First-principles data

With LAK on r²SCAN geometries, we obtain for a Ga atom (bonded to 5 O; 3.13 Å from the defect) at an O vacancy (charge 0; the missing O was bonded to 4 Ga; nearest metals Ga at 2.0 Å, Ga at 2.1 Å, Ga at 2.3 Å, Ga at 2.3 Å and Ga at 3.1 Å) in a-Ga2O3 (remark: such values missed their lab check; a learned potential made the glass) a gallium-71 quadrupolar coupling C_Q of 17.5 MHz. Calculations on a Ga atom (bonded to 4 O; 2.61 Å from the defect) at interstitial H (charge -1; as H on metal; nearest metals Ga at 1.8 Å, In at 2.1 Å, Ga at 2.5 Å, Zn at 2.6 Å and Ga at 2.6 Å) in In-Ga-Zn oxide (amorphous, 1:3:2 metal atomic ratio) with LAK on r²SCAN geometries (remark: such values missed their lab check; a learned potential made the glass; usually not the lowest form at this charge; the sign means little, as η is near 1) yield a gallium-71 quadrupolar coupling C_Q of 12.5 MHz. Calculations on a Ga atom (bonded to 4 O; 3.76 Å from the defect) at interstitial H (charge +1; as a hydroxyl; nearest metals Zn at 2.5 Å, Ga at 2.7 Å, In at 2.8 Å, Zn at 3.0 Å and Zn at 3.1 Å) in amorphous In-Ga-Zn oxide (In:Ga:Zn = 1:3:6) with r²SCAN (remark: such values missed their lab check; a learned potential made the glass) yield a gallium-71 quadrupolar coupling C_Q of -12.0 MHz and an EFG asymmetry parameter η of 0.53. With HSE06 on r²SCAN geometries, we obtain for a Ga atom (bonded to 4 O; 2.86 Å from the defect) at interstitial H (charge -1; as a hydroxyl; nearest metals Ga at 2.3 Å, Zn at 2.5 Å, Ga at 2.7 Å, Zn at 2.8 Å and Ga at 2.9 Å) in a-Ga-Zn-O (cation ratio Ga:Zn = 2:1) (remark: such values missed their lab check; a learned potential made the glass; metals trap two of the electrons) a gallium-71 quadrupolar coupling C_Q of 14.8 MHz. With r²SCAN, we obtain for a Ga atom (bonded to 4 O at 1.82 to 1.87 Å) (the lower in coupling of 2 such) in amorphous Ga-Zn oxide (Ga:Zn = 5:1) (defect-free, quenched sample 5) (remark: such values missed their lab check; a learned potential made the glass) a gallium-71 quadrupolar coupling C_Q of 10.3 MHz and an EFG asymmetry parameter η of 0.45. Calculations on a Ga atom (bonded to 4 O; 3.92 Å from the defect) at an O vacancy holding two H (charge +2; as one H on metal and a hydroxyl; the missing O was bonded to 1 In and 2 Ga; nearest metals Ga at 1.8 Å, Ga at 1.9 Å, In at 2.3 Å, Ga at 3.1 Å and Ga at 3.3 Å) in a-In-Ga-O (cation ratio In:Ga = 1:5) with HSE06 on r²SCAN geometries (remark: such values missed their lab check; a learned potential made the glass) yield a gallium-71 quadrupolar coupling C_Q of 7.7 MHz. Calculations on a Ga atom (neighbours O at 1.82, 1.88, 1.91 and 1.92 Å; nearest metal Ga at 2.99 Å; 2.25 Å from the defect) at an O vacancy (charge +2; the missing O was bonded to 3 Ga; nearest metals Ga at 2.0 Å, Ga at 2.1 Å, Ga at 2.2 Å, In at 3.2 Å and Ga at 3.7 Å) in a-In-Ga-O (cation ratio In:Ga = 1:2) with r²SCAN (remark: such values missed their lab check; a learned potential made the glass; includes a lasting rearrangement of the glass) yield a gallium-71 quadrupolar coupling C_Q of 33.4 MHz and an EFG asymmetry parameter η of 0.55. Calculations on a Ga atom (bonded to 4 O; 3.24 Å from the defect) at interstitial H (charge -1; as H on metal; nearest metals Ga at 1.6 Å, Zn at 1.8 Å, Ga at 2.8 Å, Ga at 2.9 Å and In at 3.1 Å) in In-Ga-Zn oxide (amorphous, 1:4:1 metal atomic ratio) with r²SCAN (remark: such values missed their lab check; a learned potential made the glass; usually not the lowest form at this charge; includes a lasting rearrangement of the glass; the sign means little, as η is near 1) yield a gallium-71 quadrupolar coupling C_Q of 12.8 MHz and an EFG asymmetry parameter η of 0.91. With HSE06 on r²SCAN geometries, we obtain for a Ga atom (bonded to 4 O; 2.79 Å from the defect) at an O vacancy holding one H (charge +1; as H on metal; the missing O was bonded to 1 In and 2 Ga; nearest metals Ga at 1.6 Å, In at 2.5 Å, Ga at 2.8 Å, Ga at 2.8 Å and In at 3.2 Å) in In-Ga-Zn oxide (amorphous, 2:3:1 metal atomic ratio) (remark: such values missed their lab check; a learned potential made the glass; includes a lasting rearrangement of the glass; the sign means little, as η is near 1) a gallium-71 quadrupolar coupling C_Q of -9.5 MHz. Calculations on a Ga atom (neighbours O at 1.82, 1.86 and 1.86 Å; H at 1.65 Å; nearest metal In at 3.14 Å; 1.65 Å from the defect) at an O vacancy holding one H (charge +1; as H on metal; the missing O was bonded to 2 In, 1 Ga and 1 Zn; nearest metals Ga at 1.9 Å, In at 2.3 Å, Zn at 2.5 Å, In at 2.7 Å and In at 3.9 Å) in In-Ga-Zn oxide (amorphous, 4:1:1 metal atomic ratio) with HSE06 on r²SCAN geometries (remark: such values missed their lab check; a learned potential made the glass) yield a gallium-71 quadrupolar coupling C_Q of -12.0 MHz and an EFG asymmetry parameter η of 0.62. With r²SCAN, we obtain for a Ga atom (bonded to 4 O; 3.31 Å from the defect) at interstitial H (charge -1; as H on metal; nearest metals In at 1.8 Å, Zn at 2.4 Å, Zn at 2.5 Å, In at 2.8 Å and Zn at 3.0 Å) in amorphous In-Ga-Zn oxide (In:Ga:Zn = 2:1:3) (remark: such values missed their lab check; a learned potential made the glass; usually not the lowest form at this charge) a gallium-71 quadrupolar coupling C_Q of -12.6 MHz and an EFG asymmetry parameter η of 0.65. With r²SCAN, we obtain for a Ga atom (bonded to 4 O; to 5 O without the defect; 3.44 Å from the defect) at an O vacancy holding one H (charge +1; as H on metal; the missing O was bonded to 1 Ga and 2 Zn; nearest metals Zn at 2.0 Å, Ga at 2.1 Å, Zn at 2.3 Å, Ga at 2.9 Å and Ga at 3.2 Å) in a-Ga-Zn-O (cation ratio Ga:Zn = 1:1) (remark: such values missed their lab check; a learned potential made the glass) a gallium-71 quadrupolar coupling C_Q of 18.5 MHz and an EFG asymmetry parameter η of 0.65. With r²SCAN, we obtain for a Ga atom (bonded to 5 O at 1.87 to 2.17 Å) in amorphous In-Ga-Zn oxide (In:Ga:Zn = 3:2:1) (defect-free, quenched sample 6) (remark: such values missed their lab check; a learned potential made the glass; the sign means little, as η is near 1) a gallium-71 quadrupolar coupling C_Q of -13.2 MHz and an EFG asymmetry parameter η of 1. With HSE06 on r²SCAN geometries, we obtain for a Ga atom (bonded to 4 O at 1.80 to 1.94 Å) in amorphous In-Ga oxide (In:Ga = 1:1) (defect-free, quenched sample 5) (remark: such values missed their lab check; a learned potential made the glass) a gallium-71 quadrupolar coupling C_Q of -28.8 MHz. Calculations on a Ga atom (bonded to 4 O; 3.68 Å from the defect) at an O vacancy (charge +2; the missing O was bonded to 1 Ga and 3 Zn; nearest metals Zn at 2.3 Å, Zn at 2.8 Å, Zn at 3.3 Å, Zn at 3.3 Å and Zn at 3.6 Å) in a-Ga-Zn-O (cation ratio Ga:Zn = 1:2) with r²SCAN (remark: such values missed their lab check; a learned potential made the glass; includes a lasting rearrangement of the glass) yield a gallium-71 quadrupolar coupling C_Q of -20.9 MHz and an EFG asymmetry parameter η of 0.51. With HSE06 on r²SCAN geometries, we obtain for a Ga atom (bonded to 4 O; 2.64 Å from the defect) at interstitial H (charge +1; as a hydroxyl; nearest metals In at 2.5 Å, In at 2.6 Å, Ga at 2.6 Å, In at 3.0 Å and In at 3.3 Å) in a-In-Ga-O (cation ratio In:Ga = 2:1) (remark: such values missed their lab check; a learned potential made the glass) a gallium-71 quadrupolar coupling C_Q of 6.0 MHz.